First-principles data

| Compound | Symmetry | Case | Method | Result | lab value |
|---|---|---|---|---|---|
| Zr2RuAl3 | P63/mmc | (10-10) facet | r²SCAN | surface energy per unit area 1.72 J m-2 | - |
| YAlO3 | Pnma | - | r²SCAN | calculated dE_g/d ln V -1.58 eV; bandgap shift per unit pressure 7.6 meV per GPa; calculated volume deformation potential of the minimum direct band gap -1.21 eV | - |
| Ge | - | - | r²SCAN | B_0 71 GPa | bulk modulus = 75 GPa (diamond, single crystal, adiabatic) |
| Tl2Ag2GeTe4 | Fmm2 | - | HSE06 with spin-orbit coupling | calculated band gap E_g 0.36 eV | - |